We ran PBEsol on Si substituting for Al at the (211) twin boundary in θ-CuAl2 (1.36 solute atoms/nm²) (remark: not checked against measurements; may include another fault beside the boundary) and found that its energy of segregation from the same kind of site in bulk CuAl₂ to the most stable site (negative if bound) is -0.08 eV.